DFT results

Compound; Case; Theory; Length of the H–Se bond at the defect center in a supercell of 64 lattice sites with single-k-point sampling [Å]
zinc selenide (ZnSe); H interstitial defect, charge +1, C3v symmetry; RPBE at r2SCAN's lattice; 1.486